orthorhombic AuCuRb2I4Br2 (Fmmm, #69) | DFT-PBEsol (remark: doubtful: the cell and its end members may not have kept one structure) | energy of mixing from Rb2CuAuI6 and Rb2CuAuBr6 in the I4/mmm structure 14.15 meV/atom